{"formula": "Cr1 O8 Pt3", "sg": "P63mc", "xc": "r²SCAN", "DOS at E_F [per eV per atom]": 0.14}
{"formula": "C12H10BrNO", "sg": "P-1", "xc": "HSE06", "theoretical minimum direct band gap [eV]": 3.64, "theoretical electronic band gap E_g with SOC included [eV]": 3.49}
{"formula": "BaPr2Sc2O7", "sg": "P42/mnm", "xc": "HSE06", "remark": "4f levels left out", "theoretical minimum direct band gap [eV]": 5.27}
{"formula": "Cr1 H6 Na3", "sg": "R-3", "xc": "r²SCAN", "d_NN(Cr–H) [Å]": 1.72, "d_NN(Na–H) [Å]": 2.19}
{"formula": "C15 ZrMo2", "xc": "r²SCAN", "interband imaginary permittivity ε″ at 3 eV": 22, "interband imaginary permittivity ε″ at 5 eV": 15}
{"formula": "F6 Ra1 Rh1", "sg": "R-3m", "xc": "r²SCAN shifted to the HSE06 gap", "theoretical offset of the absorption onset above the band gap [eV]": 0.08, "direct absorption onset at α = 10 μm⁻¹ [eV]": 2.44, "direct optical absorption coefficient α at λ = 589 nm [per μm]": 0.00, "limiting efficiency of a 0.5-micrometre-thick solar cell based on the direct absorption spectrum [%]": 7.4}
{"formula": "K3Pu2VS6", "sg": "C2/m", "xc": "r²SCAN", "formation energy from the elements [eV/atom]": -1.74}
{"formula": "Cs2 Se1 Sn1 Te2", "sg": "C2/m", "xc": "r²SCAN+rVV10", "elastic constant C44 [GPa]": 3.0, "elastic constant C55 [GPa]": 7.9, "elastic constant C66 [GPa]": 1.8, "elastic constant C15 [GPa]": 5.2, "elastic constant C25 [GPa]": -1.1, "elastic constant C35 [GPa]": -3.8}